1. TaNbRe2 (space group P2/m): r2SCAN (remark: doubtful: it includes the strain energy of another functional's geometry) ΔHf -0.23 eV/atom